Within r2SCAN+rVV10, antipolar orthorhombic Hf$_{0.5}$Zr$_{0.5}$O$_2$ (Pbca) with 9.38% N substitution on the anion sublattice and 4.69% compensating vacancies on the O sublattice (fully relaxed, single Hf$_{16}$Zr$_{16}$O$_{55}$N$_6$ SQS) is found to have a volume per cation of 33.51 Å^3.
Within r2SCAN+rVV10, HfO$_2$:Ba (Pca2₁, 3.12% cation-site substitution, 1.56% of O sites vacant for charge balance) ((111) epitaxial film, biaxial strain of +2%, alloy modelled by one Hf$_{31}$BaO$_{63}$ SQS, spatially uniform switching via a tetragonal structure) (remark: the tetragonal structure is no minimum here, so the path may pass by others) is found to have a transition-state cell volume normalised by the number of cation sites of 33.83 Å^3 and a calculated E$_{gap}$ (at the transition state) of 4.62 eV.
polar orthorhombic (Pca21) ZrO2 with Al on 3.12% of the cation sites, Sc on 3.12% of the cation sites and compensating vacancies on 1.56% of the O sites (stress-free, one quasi-random Zr30AlScO63 cell, uniform polarization reversal with oxygen crossing the cation planes, through Pbcm) was studied in r2SCAN+rVV10, where its transition-state cell volume normalised by the number of cation sites equals 32.90 Å^3 and its calculated E$_{gap}$ (at the transition state) equals 3.89 eV.
vacancy-compensated antipolar Pbca-ZrO$_2$ (12.5 cation% La, 6.25 cation% Ce, 3.12% of O sites vacant) (fully relaxed, single Zr$_{26}$La$_4$Ce$_2$O$_{62}$ SQS) was studied in r2SCAN+rVV10 (remark: the antipolar phase is strongly distorted), where its volume per cation equals 35.49 Å^3.
Pca2₁ Hf$_{0.5}$Zr$_{0.5}$O$_2$ ((001) film, -1% biaxial strain, Hf$_{16}$Zr$_{16}$O$_{64}$ SQS cell, homogeneous polarization switching with polar and spacer layers interchanged) was studied in r2SCAN+rVV10, where its transition-state cell volume normalised by the number of cation sites equals 33.10 Å^3 and its calculated E$_{gap}$ (at the transition state) equals 4.90 eV.
Within r2SCAN+rVV10, wurtzite Ga$_{0.75}$Sc$_{0.25}$N alloyed with Lu at 4.17% of the cation sites (zero external stress, single Ga$_{34}$Sc$_{12}$Lu$_2$N$_{48}$ SQS cell, concerted ferroelectric switching via layered hexagonal geometry) is found to have a transition-state cell volume normalised by the number of cation sites of 23.43 Å^3, a c/a (TS) of 1.330 and a calculated E$_{gap}$ (at the transition state) of 1.90 eV.
ZnO, layered hexagonal, buckling suppressed by constraint, Mg dopant on 16.7% of cation sites (wz (0001) in-plane lattice, ε$_∥$ = 0%, 1 SQS, Zn$_{40}$Mg$_8$O$_{48}$) was studied in r2SCAN+rVV10, where its volume per cation equals 21.57 Å^3, its c/a lattice parameter ratio equals 1.476 and its average in-plane normal stress, (σ$_1$ + σ$_2$)/2, tension positive equals -20.8 GPa.
Within r2SCAN+rVV10, rocksalt-structured AlN with 25% of its cation sites taken by Mg and 25% by Ti (fully relaxed, single Al$_{24}$Mg$_{12}$Ti$_{12}$N$_{48}$ SQS) is found to have a volume per cation of 17.97 Å^3.
Y-doped polar orthorhombic (Pca2_1) HfO$_2$ with Y on 6.25% of cation sites, compensating vacancies on 1.56% and uncompensated vacancies on 3.12% of the O sites (zero external stress, single Hf$_{30}$Y$_2$O$_{61}$ SQS cell, concerted ferroelectric switching by O migration across the cation layers via Pbcm) was studied in r2SCAN+rVV10 (remark: an electronic state is unsure), where its transition-state cell volume normalised by the number of cation sites equals 32.36 Å^3 and its calculated E$_{gap}$ (at the transition state) equals 0.76 eV.
Within r2SCAN+rVV10, wurtzite AlN with Si on 6.25% of the cation sites and compensating vacancies on 2.08% of the cation sites ((0001) film at -3% biaxial strain, one quasi-random Al44Si3N48 cell) is found to have a volume per cation of 19.68 Å^3, a c/a lattice parameter ratio of 1.680, a mean dimensionless internal parameter, u of 0.3735 and an average in-plane normal stress, (σ$_1$ + σ$_2$)/2, tension positive of -16.1 GPa.
Within r2SCAN+rVV10, wurtzite GaN alloyed with Nd at 33.3% of the cation sites (fully relaxed, single Ga$_{32}$Nd$_{16}$N$_{48}$ SQS) is found to have a volume per cation of 27.61 Å^3, a c/a lattice parameter ratio of 1.592 and a mean dimensionless internal parameter, u of 0.3838.
Within r2SCAN+rVV10, tetragonal P42/nmc ZrO$_2$ with Y and Mo substituting 12.5% and 6.25% of the cations, respectively (fully relaxed, single Zr$_{26}$Y$_4$Mo$_2$O$_{64}$ SQS) is found to have a volume per cation of 34.19 Å^3.
polar orthorhombic ZrO$_2$ with Ti substituting for 6.25% of the cations ((001) film, -2% biaxial strain, Zr$_{30}$Ti$_2$O$_{64}$ SQS cell, homogeneous polarization switching with polar and spacer layers interchanged) was studied in r2SCAN+rVV10, where its transition-state cell volume normalised by the number of cation sites equals 32.74 Å^3 and its calculated E$_{gap}$ (at the transition state) equals 3.51 eV.
polar orthorhombic (Pca21) HfO$_2$ with La on 6.25% of the cation sites and F on 3.12% of the anion sites (0 GPa, one Hf$_{30}$La$_2$O$_{62}$F$_2$ quasirandom supercell, lowest of the unconstrained ferroelectric switching paths found, 32 formula units) was studied in r2SCAN+rVV10, where its transition-state cell volume normalised by the number of cation sites equals 33.72 Å^3 and its calculated E$_{gap}$ (at the transition state) equals 4.80 eV.
Within r2SCAN+rVV10, polar orthorhombic (Pca21) HfO2 with La on 6.25% of the cation sites and Nb on 6.25% of the cation sites ((001) film at -2% biaxial strain, one quasi-random Hf28La2Nb2O64 cell) is found to have a volume per cation of 32.90 Å^3, a mean polar shift of the anions from ideal fluorite positions of 0.294 Å and an average in-plane normal stress, (σ$_1$ + σ$_2$)/2, tension positive of -9.7 GPa.
Within r2SCAN+rVV10, polar orthorhombic (Pca21) ZrO$_2$ with Y on 6.25% of the cation sites and Nb on 6.25% of the cation sites (0% biaxial strain relative to the polar phase's (001) plane, lowest-energy orientation for this phase, one Zr$_{28}$Y$_2$Nb$_2$O$_{64}$ SQS cell) is found to have a volume per cation of 34.04 Å^3 and an average in-plane normal stress, (σ$_1$ + σ$_2$)/2, tension positive of 0.0 GPa.